First-principles data

We ran DFT-PBEsol on monoclinic ordered Sn0.45Ge0.15Si0.4 in C2 (under uniaxial strain of +2% in the [001] direction) and found that its calculated Eg is 0.00 eV.